Computed values

Calculations on the (11-20) YScCu2O4 surface in P-3m1 (slab thickness = 8.4 Å) with DFT (LDA) yield an ionization energy of 4.39 eV.
Calculations on the (100) NaAg2Cl3 surface in I4/mmm (slab thickness = 5.8 Å) with hybrid DFT (HSE06) yield an ionization energy of 6.27 eV.
With r2SCAN+rVV10, we obtain for the (11-20) ordered GaP0.5Sb0.5 surface in P3m1 (slab thickness = 10.2 Å) an ionization energy of 4.98 eV.
With N12, we obtain for the (100) MgZn2WN4 surface in I-42m (slab thickness = 11.7 Å) an ionization energy of 5.51 eV.
Calculations on the (001) wolframite-type InVO4 surface (slab thickness = 7.4 Å) with PBEsol+U yield an ionization energy of 6.35 eV.
Calculations on the (110) NaCaCoH6 surface in F-43m (slab thickness = 9.8 Å) with DFT (r2SCAN) yield an ionization energy of 4.94 eV.
With DFT-PBEsol, we obtain for the (100) SrLaAgSe3 surface in P21/m (slab thickness = 7.6 Å) an ionization energy of 4.99 eV.
With DFT (LDA), we obtain for a (10-10) film of MgCd2S3 (about 10 Å thick ({211} on the underlying cubic axes), with Hg for the outermost Cd) an ionization energy of 5.65 eV.
With DFT (r2SCAN), we obtain for the (11-20) surface of MgPbSSe in P-6m2 (5.9 Å film) an ionization energy of 5.11 eV.
Calculations on a two-dimensional crystal of HfSn4SSe9 with r2SCAN+rVV10 (remark: doubtful) yield an ionization energy of 6.16 eV.
With TPSS, we obtain for the (11-20) Mg2Cd3S4Se surface in R3m (slab thickness = 8.2 Å) an ionization energy of 6.02 eV.
With DFT-PBEsol, we obtain for the (110) surface of Cs2RbGaF6 in Fm-3m (9.7 Å film) an ionization energy of 7.09 eV.
With TASK, we obtain for the (10-11) Na2Li2PbSb2 surface in R-3m (slab thickness = 8.4 Å) an ionization energy of 3.59 eV.
Calculations on the (110) Pb2Ti3O8 surface in C2/m (slab thickness = 16.0 Å) with HISS yield an ionization energy of 6.43 eV.
Calculations on the (100) LaCoN3 surface in P-1 (slab thickness = 12.1 Å) with DFT-PBEsol yield an ionization energy of 2.89 eV.
Calculations on the (100) surface of CaBe2N2 in I4/mcm (8.3 Å film) with r2SCAN+D4 yield an ionization energy of 5.12 eV.